Calculated properties

Q: What does mTASK give for Sc$_{2}$InGaN$_{4}$ (P3m1, no. 156) (under uniaxial strain of +1.6% in the [0001] direction)?
A: The calculated smallest direct gap is 2.278 eV.

Q: What does rVV10 give for CdSnGeO$_{2}$Br$_{2}$ (Cm, no. 8)?
A: The volume is 22.3 Å³ per atom.

Task: estimate the HISS result for HfFe$_{4}$Au (F$\bar{4}$3m, no. 216).
Answer: volume 14.8 Å³ per atom

Q: What does PET-OMat-S (machine-learned potential) give for intermetallic ScRhPt2 (P4/mmm) (-2% [100] uniaxial strain)?
A: The volume is 15.6 Å³ per atom.

Task: estimate the DFT-LDA result for InGaAlN$_{3}$ (P3m1, no. 156).
Answer: calculated band gap 0.94 eV

Q: What does HSE give for W$_{4}$SiC$_{2}$P (P$\bar{6}$m2, no. 187)?
A: The density of states within about 0.2 eV of the Fermi level is 0.431 states/eV per atom.

Q: What does DD-r2SCANH+SOC give for SrIn$_{2}$I$_{4}$ (C2/m, no. 12) (pressure: 4 GPa)?
A: The calculated band gap is 2.41 eV.

Task: estimate the GGA-PBEsol result for W$_{2}$Co (Cmmm, no. 65).
Answer: density of states within about 0.2 eV of the Fermi level 0.933 states/eV per atom

Q: What does GGA-PBEsol give for Co$_{2}$HfSi$_{2}$ (I4/mmm, no. 139)?
A: The formation energy is -0.83 eV per atom.

Task: estimate the GGA-PBEsol result for Ca3AgGa2 (P4/mmm).
Answer: resistivity at 300 K 29.7 μΩ cm

Q: What does DFT-LDA give for RbBrCl$_{2}$ (R$\bar{3}$m, no. 166)?
A: The elastic Debye temperature is 175.6 K.

Task: estimate the MACE-MPA-0 (machine-learned potential) result for Sr2IrCd (Cm).
Answer: shear modulus (Hill average) 6.70 GPa, Young's modulus (Hill average) 18.11 GPa, Poisson's ratio (Hill average) 0.351, longitudinal speed of sound in a polycrystal 2.310 km/s, transverse speed of sound in a polycrystal 1.107 km/s and elastic Debye temperature 111.8 K

Task: estimate the PBEsol+U result for LaLuCu2O2Se2 (P4mm).
Answer: mean electron effective mass 0.21 electron masses

Q: What does SevenNet-l3i5 (machine-learned potential) give for Cs$_{2}$SrCdBi$_{2}$ (P$\bar{4}$m2, no. 115)?
A: The bulk modulus is 9 GPa.

Task: estimate the r²SCAN result for Zn$_{7}$S$_{4}$Se$_{3}$ (R3m, no. 160) (remark: without LO-TO splitting).
Answer: highest zone-center phonon frequency 335 cm⁻¹

Q: What does DFT-LDA give for TaNbBi2O10 (Amm2)?
A: The volume is 17.8 Å³ per atom.

Q: What does HSE give for CuCd$_{2}$GaSe$_{4}$ (I$\bar{4}$2m, no. 121)?
A: The calculated smallest direct gap is 1.325 eV.

Q: What does RS-DDH give for TiSi$_{2}$C$_{3}$ (P3m1, no. 156) (+0.5% biaxial strain parallel to (10$\bar{1}$0))?
A: The calculated smallest direct gap is 1.791 eV.

Q: What does GGA-PBEsol give for La$_{2}$NiPdMn$_{2}$Ge$_{4}$ (C222, no. 21)?
A: The density of states within about 0.4 eV of the Fermi level is 0.649 states/eV per atom, the spin polarisation near the Fermi level is -1.79 %, the shear modulus (Hill average) is 52.14 GPa, the Young's modulus (Hill average) is 134.6 GPa, the highest zone-centre vibration of the computed cell is 256.1 cm⁻¹ and the largest spin moment on one atom is 3.185 μB.

Q: What does HSE give for KZrAsO$_{5}$ (C2/c, no. 15)?
A: The calculated band gap is 5.00 eV.

Q: What does r²SCAN give for ScGaAl2N4 (Cmmm) (at 8 GPa)?
A: The volume is 9.1 Å³ per atom.

Q: What does r²SCAN give for W$_{3}$VC$_{4}$ (Amm2, no. 38)?
A: The volume is 10.1 Å³ per atom.

Q: What does r²SCAN give for Mg$_{4}$InGaBi$_{2}$N$_{8}$ (Pm, no. 6) (remark: doubtful)?
A: The static dielectric constant is 11.3.

Task: estimate the PET-OMat-S+D3(BJ) (machine-learned potential) result for BeZnSn$_{2}$As$_{4}$ (I$\bar{4}$, no. 82).
Answer: elastic constant C44 45.13 GPa, Poisson's ratio (Hill average) 0.271, longitudinal speed of sound in a polycrystal 4.457 km/s, transverse speed of sound in a polycrystal 2.498 km/s and elastic Debye temperature 289.1 K

Task: estimate the SevenNet-l3i5 (machine-learned potential) result for K5PS (P4/mmm).
Answer: elastic constant C44 10.81 GPa, Poisson's ratio (Hill average) 0.263, longitudinal speed of sound in a polycrystal 3.982 km/s, transverse speed of sound in a polycrystal 2.260 km/s and elastic Debye temperature 233.8 K

Q: What does HSE give for YScC (P2/m, no. 10)?
A: The density of states within about 0.4 eV of the Fermi level is 0.464 states/eV per atom, the highest zone-centre vibration of the computed cell is 554.3 cm⁻¹ and the energy of mixing from Y2C and Sc2C in the R-3m structure is 26.31 meV/atom.

Q: What does r²SCAN give for LiZrCu$_{4}$ (F$\bar{4}$3m, no. 216) (+1.5% shear deformation between [110] and [001])?
A: The mean distance to the nearest neighbour is 2.562 Å, the shortest distance from Cu to its first shell of neighbours is 2.416 Å and the longest distance from Cu to its first shell of neighbours is 2.478 Å.

Task: estimate the r²SCAN result for wurtzite-derived Mg$_{2}$SbN$_{3}$ (remark: without LO-TO splitting).
Answer: highest zone-center phonon frequency 747 cm⁻¹

Task: estimate the HSE result for Ti6C (P-31m) (on the lattice of Ti6N).
Answer: calculated band gap 0.00 eV

Task: estimate the GGA-PBEsol result for antiperovskite La$_{3}$InO (Pm$\bar{3}$m, no. 221) (remark: without LO-TO splitting).
Answer: highest zone-center phonon frequency 353 cm⁻¹

Task: estimate the r²SCAN result for HfSiC$_{2}$ (Pmn2$_{1}$, no. 31).
Answer: volume 11.4 Å³ per atom

Task: estimate the HSE result for HfZrZn$_{2}$ (Fm$\bar{3}$m, no. 225).
Answer: volume 18.2 Å³ per atom